DFT results

According to DFT-r2SCAN, Al4 As4 In1 N1 (Imm2) has a formation energy from the elements of -0.5 eV atom⁻¹. At the DFT-PBEsol level, B4 Mo3 (Immm) shows a formation energy from the elements of -0.5 eV atom⁻¹. According to DFT-r2SCAN, La1 N1 Ni2 P1 (Cmcm) has a formation energy from the elements of -0.9 eV atom⁻¹. According to PET-MAD-S 1.6 (machine-learned potential), Hg4MgS4Te (Imm2) has a formation energy from the elements of -0.5 eV atom⁻¹.